First-principles data

BiInTe2 (R3m, #160) | DFT-PBEsol (remark: without LO-TO splitting) | highest-frequency Γ mode without LO–TO splitting 117 1/cm
BP (P-6m2), -3% uniaxial strain along [1-100] | r2SCAN+rVV10 | average strain perpendicular to the loading direction 0.363 %
Cu4K4S3Se (Imm2, #44) | PET-MAD-S 1.6 (machine-learned potential) | ΔHf -0.86 eV atom⁻¹
monoclinic yttrium(III) oxide, +2.25% uniaxial deformation along [100] | SevenNet-0+D3(BJ) (machine-learned potential) | total energy per atom referenced to zero strain 2.403 meV per atom | applied uniaxial stress (σ > 0 for tension) 2.490 GPa
BGaInP3 (Cm, #8) | DFT-HSE06 (remark: doubtful: it includes the strain energy of another functional's geometry) | ΔHf -0.25 eV atom⁻¹
K2Li2TiTe4 (C222) | r2SCAN+D3(BJ)-ATM (remark: doubtful) | one-third of the trace of the high-frequency dielectric tensor 5.105 | n∞ (orientational average) 2.259
C4HfSn2Ti (P3m1, #156), under biaxial strain of -1% in the (11-20) plane | GW (G0W0 from r2SCAN) | theoretical smallest direct gap 1.814 eV
SeSr3Te2 (P-3m1, #164) | DFT (LDA) (remark: without LO-TO splitting) | highest-frequency Γ mode without LO–TO splitting 169 1/cm
YInS2 (P63/mmc) | DFT-PBEsol | static dielectric constant ε0 31.9
Tl2ICl (Amm2), +0.5% biaxial strain in the (001) plane | r2SCAN+rVV10 | mean atomic volume 34.8 A^3/atom
CdHgSe3Zn (Cm, #8) | PET-OMat-S (machine-learned potential) | wavenumber of the lowest-lying optical phonon at the Brillouin zone centre (negative if imaginary) 30.82 1/cm | isotropic average of the lattice thermal conductivity tensor at 300 K 1.865 W m⁻¹ K⁻¹ | mean κ_lat of the monoisotopic crystal at T = 300 K 1.876 W m⁻¹ K⁻¹
CdZnSn2As4 (I-4), at 1.5 GPa | DFT-r2SCAN | mean atomic volume 26.2 A^3/atom
AsBaClMg (P4/nmm, #129) | DFT-HSE06 | ΔHf -1.66 eV atom⁻¹
MAX-phase niobium germanium carbide, lattice fixed to that of Nb2AuC | MS-PBEl | density of electronic states g(E) within roughly 0.2 eV on either side of the Fermi level 0.476 states/eV per atom
Ti3Mo2Pt (P4/mmm) | EAM (force field) | Hill-averaged shear modulus GH 68.24 GPa | isotropic Young's modulus in the Voigt–Reuss–Hill (VRH) scheme 181.0 GPa | elastic constant C11 233.7 GPa | elastic constant C12 142.3 GPa | elastic constant C13 146.7 GPa | elastic constant C33 224.7 GPa
NiCo2Sn2 (P-6m2) | PBEsol+DMFT (remark: not the ground state) | largest persistent d-electron local moment in the paramagnet 0.669 μ_B | maximum instantaneous local moment of a d shell 1.522 μ_B | quasiparticle mass enhancement 2.198
Ti6HfAl (P-6m2) | DFT-HSE06 | longitudinal wave speed cL in a polycrystal 5.908 km/s | transverse wave speed cT in a polycrystalline solid 3.237 km/s | Debye temperature derived from elastic moduli 412.5 K
SbSc2Te (P4/mmm, #123) | DFT-PBEsol | longitudinal wave speed cL in a polycrystal 4.646 km/s | transverse wave speed cT in a polycrystalline solid 2.611 km/s | Debye temperature derived from elastic moduli 298.2 K
AsBaFe2P (I4mm, #107), -1.5% uniaxial deformation along [100] | r2SCAN+rVV10 | density of electronic states g(E) within roughly 0.2 eV on either side of the Fermi level 0.559 states/eV per atom | total energy per atom referenced to zero strain 1.954 meV per atom | applied uniaxial stress (σ > 0 for tension) -2.225 GPa
C3Lu2N6 (C2/m, #12), lattice fixed to that of Y2C3N6 | DFT-HSE06 | theoretical smallest direct gap 3.877 eV
carborundum (P-6m2, #187), -1% uniaxial deformation along [11-20] | DFT (LDA) | theoretical smallest direct gap 1.829 eV; vs experiment: unstrained SiC (cubic, F-43m): smallest direct gap = 6.0 eV (300 K)
IrRh (R-3m, #166) | DFT-PBEsol | density of electronic states g(E) within roughly 0.4 eV on either side of the Fermi level 1.151 states/eV per atom
Bi2Cu2O2SSe (P4mm, #99) | MACE-MPA-0+D3(BJ) (machine-learned potential) | Hill-averaged shear modulus GH 34.14 GPa | isotropic Young's modulus in the Voigt–Reuss–Hill (VRH) scheme 91.12 GPa | elastic constant C11 155.9 GPa | elastic constant C12 75.92 GPa | elastic constant C13 67.65 GPa | elastic constant C33 109.3 GPa
Zn3HgW2O8 (P1) | DFT-HSE06 | maximum zone-centre phonon frequency ω_max of the modelled cell 932.8 1/cm